First-principles data

Compound  Symmetry  Case  Theory  Remark  Result  expt.
8H-carborundum  -  -0.8% (112̄0) biaxial strain  WC  -  hole effective mass (harmonic mean over directions) 0.602 m₀  SiC (6H, P63mc): hole mass = 1 m_e (p-type, Hall measurements)
BaSr₃Zr₄O₁₂  Amm2, No. 38  -  LAK  doubtful  hole effective mass (harmonic mean over directions) 2.036 m₀  -
CdSnMg₂Te₄  I4̄, No. 82  -  TASK  -  hole effective mass (harmonic mean over directions) 0.628 m₀  -
Cs2HAuBr6  I4/mmm  -  r²SCAN  doubtful  hole effective mass (harmonic mean over directions) 1.555 m₀  -
zinc(II) sulfide  P3m1, No. 156  -2.4% (112̄0) biaxial strain  GGA-PBEsol  -  hole effective mass (harmonic mean over directions) 0.387 m₀; total energy per atom referenced to zero strain 10.32 meV per atom; mean in-plane normal stress in the tension-positive convention -3.401 GPa  unstrained ZnS (phase not stated): hole mass = 0.58 m_e
Cs₂SeS₂  Cmc2₁, No. 36  uniaxial [001] strain of -1%  GGA-PBEsol  -  hole effective mass (harmonic mean over directions) 2.211 m₀; total energy per atom referenced to zero strain 0.236 meV per atom; uniaxial tensile stress (negative in compression) -0.190 GPa  -
PbZnSSe  R3m, No. 160  -  GGA-PBEsol  -  hole effective mass (harmonic mean over directions) 0.393 m₀  -
BaSnCl₄  P4/mmm, No. 123  -  r²SCAN  -  hole effective mass (harmonic mean over directions) 1.328 m₀; VRH shear modulus G 10.34 GPa; modulus of elasticity (Hill average) 28.39 GPa; C11 53.25 GPa; C12 34.06 GPa  -
h-boron nitride  -  -3% (0001) biaxial strain  LDA  doubtful  hole effective mass (harmonic mean over directions) 0.867 m₀  -
AuInGeSe2S2  C2  +1.6% uniaxial strain along [100]  LDA  doubtful  hole effective mass (harmonic mean over directions) 1.247 m₀  -
chalcopyrite AgAlS2  I-42d  -  HSE  doubtful  hole effective mass (harmonic mean over directions) 1.195 m₀  -
sulfuric anhydride  P2₁/c, No. 14  -  r2SCAN+D3(BJ)  -  hole effective mass (harmonic mean over directions) 3.453 m₀  -